Computed values

crystal & space group & method & result \\
\hline
Sc2Cu3Al5 & Cmc21 & r²SCAN & Sc 3d partial density of states at the Fermi level per eV per Sc atom 0.77; Cu 3d partial density of states at the Fermi level per eV per Cu atom 0.066; Al 3p partial density of states at the Fermi level per eV per Al atom 0.27 \\
Be$_{13}$Zr & Fm$\bar{3}$c & r²SCAN & Zr 4d partial density of states at the Fermi level per eV per Zr atom 0.87 \\
CuHf$_2$BaAs$_4$ & Cmcm & r²SCAN & Ba 5d partial density of states at the Fermi level per eV per Ba atom 0.14; Hf 5d partial density of states at the Fermi level per eV per Hf atom 0.25; Cu 3d partial density of states at the Fermi level per eV per Cu atom 0.26; As 4s partial density of states at the Fermi level per eV per As atom 0.007; As 4p partial density of states at the Fermi level per eV per As atom 0.36 \\
BiAgPtPd & F$\bar{4}$3m & r²SCAN & Pd 4d partial density of states at the Fermi level per eV per Pd atom 0.30; Pt 5d partial density of states at the Fermi level per eV per Pt atom 0.40; Ag 4d partial density of states at the Fermi level per eV per Ag atom 0.066; Bi 6s partial density of states at the Fermi level per eV per Bi atom 0.11; Bi 6p partial density of states at the Fermi level per eV per Bi atom 0.44 \\
Co$_2$Ca$_2$CP$_2$ & C2/m & r²SCAN & Ca 3d partial density of states at the Fermi level per eV per Ca atom 0.18; Co 3d partial density of states at the Fermi level per eV per Co atom 0.64; C 2p partial density of states at the Fermi level per eV per C atom 0.21; P 3p partial density of states at the Fermi level per eV per P atom 0.30 \\
Ba2CuAu6Ga & R-3m & r²SCAN & Ba 5d partial density of states at the Fermi level per eV per Ba atom 0.52; Cu 3d partial density of states at the Fermi level per eV per Cu atom 0.12; Au 5d partial density of states at the Fermi level per eV per Au atom 0.063; Ga 4s partial density of states at the Fermi level per eV per Ga atom 0.12; Ga 4p partial density of states at the Fermi level per eV per Ga atom 0.34 \\
AgY$_4$S$_2$ & Cmcm & r²SCAN & Y 4d partial density of states at the Fermi level per eV per Y atom 0.66; Ag 4d partial density of states at the Fermi level per eV per Ag atom 0.052; S 3p partial density of states at the Fermi level per eV per S atom 0.052 \\
PtPdIr & C2/m & r²SCAN & Ir 5d partial density of states at the Fermi level per eV per Ir atom 1.51; Pd 4d partial density of states at the Fermi level per eV per Pd atom 0.85; Pt 5d partial density of states at the Fermi level per eV per Pt atom 1.03 \\
FePrSi & P4/nmm & r²SCAN & Pr 5d partial density of states at the Fermi level per eV per Pr atom 0.92; Fe 3d partial density of states at the Fermi level per eV per Fe atom 0.82; Si 3p partial density of states at the Fermi level per eV per Si atom 0.12 \\
CuPdSnS4 & Imma & r²SCAN & Cu 3d partial density of states at the Fermi level per eV per Cu atom 0.11; Pd 4d partial density of states at the Fermi level per eV per Pd atom 0.58; Sn 5s partial density of states at the Fermi level per eV per Sn atom 0.012; Sn 5p partial density of states at the Fermi level per eV per Sn atom 0.028; S 3p partial density of states at the Fermi level per eV per S atom 0.24 \\
Sb$_3$Te & Cmcm & r2SCAN+rVV10 & Sb 5s partial density of states at the Fermi level per eV per Sb atom 0.058; Sb 5p partial density of states at the Fermi level per eV per Sb atom 0.42; Te 5s partial density of states at the Fermi level per eV per Te atom 0.045; Te 5p partial density of states at the Fermi level per eV per Te atom 0.36 \\
MnCo2NiGa4 & R-3m & r²SCAN & Mn 3d partial density of states at the Fermi level per eV per Mn atom 0.28; Co 3d partial density of states at the Fermi level per eV per Co atom 0.48; Ni 3d partial density of states at the Fermi level per eV per Ni atom 0.24; Ga 4s partial density of states at the Fermi level per eV per Ga atom 0.033; Ga 4p partial density of states at the Fermi level per eV per Ga atom 0.15 \\
IrAlPbO$_6$ & P$\bar{3}$1c & r²SCAN & Pb 6s partial density of states at the Fermi level per eV per Pb atom 0.033; Pb 6p partial density of states at the Fermi level per eV per Pb atom 0.011; Al 3p partial density of states at the Fermi level per eV per Al atom 0.009; Ir 5d partial density of states at the Fermi level per eV per Ir atom 0.40; O 2p partial density of states at the Fermi level per eV per O atom 0.046 \\
InCo$_2$Zr$_2$ & P4/mbm & r²SCAN & Zr 4d partial density of states at the Fermi level per eV per Zr atom 0.90; Co 3d partial density of states at the Fermi level per eV per Co atom 0.54; In 5s partial density of states at the Fermi level per eV per In atom 0.024; In 5p partial density of states at the Fermi level per eV per In atom 0.32 \\
Al$_4$Au$_4$Ba & P4$_2$/nmc & r²SCAN & Ba 5d partial density of states at the Fermi level per eV per Ba atom 0.63; Au 5d partial density of states at the Fermi level per eV per Au atom 0.084; Al 3p partial density of states at the Fermi level per eV per Al atom 0.46 \\
PtCoBa$_2$N & P4/mmm & r²SCAN & Ba 5d partial density of states at the Fermi level per eV per Ba atom 0.10; Co 3d partial density of states at the Fermi level per eV per Co atom 0.28; Pt 5d partial density of states at the Fermi level per eV per Pt atom 0.30; N 2p partial density of states at the Fermi level per eV per N atom 0.002 \\